Calculated properties

We ran PBEsol at r²SCAN's lattice on substitutional Mg on the Hf site next to substitutional Si on the Hf site in ferroelectric orthorhombic hafnium dioxide (charge -3, C1 symmetry) and found that its ⟨d(Si–O)⟩ over 3 O neighbors of the defect Si is 1.701 Å.